[DFT-HSE06] PbFCl-type lanthanum fluoride sulfide, (100) facet, terminated by LaSF over LaSF, from the bulk band edges: electron affinity = 3.7 eV